GaMn₂Rh₃ (Cmmm) by r²SCAN -> shortest Rh–Ga bond length 2.56 Å, shortest Mn–Rh bond length 2.61 Å
FN₃Sr (P2₁/m) by r²SCAN -> electron effective mass for density of states calculations 2.5 m_e, conduction-band effective DOS at 300 K 1e+20 cm^-3, energy separation between the two lowest conduction bands 0.27 eV, effective mass of holes 3.7 m_e, valence-band density-of-states effective mass 6.3 m_e, effective density of states in the valence band at 300 K 3.9e+20 cm^-3
Cu₃MgScSe₄ (P-43m) by r2SCAN + spin-orbit coupling -> split-off energy Δso 0.047 eV, valence-band spin-splitting energy 5 meV, conduction-band spin splitting Δc 0.00 meV
Hf2Nb2C3 (C2/m) by r²SCAN -> spectral reflectance R(λ) at 450 nm 42 %, spectral reflectance R(λ) at 550 nm 44 %, spectral reflectance R(λ) at 633 nm 48 %, spectral reflectance R(λ) at 650 nm 49 %